First-principles data

silyl-transfer reaction TaI5 + Si2H6 → Ta(SiH3)I4 + SiH3I in the gas phase
functional: ωB97X-D3(BJ)
Ta-Si distance (new bond in the first product): 2.61 Å
Ta-Si Mayer bond order (new bond in the first product): 0.95
Hirshfeld charge on the Ta in the first product: 0.29 e
Si-I distance (new bond in the second product): 2.42 Å
Si-I Mayer bond order (new bond in the second product): 1.14
Hirshfeld charge on the Si in the second product: 0.28 e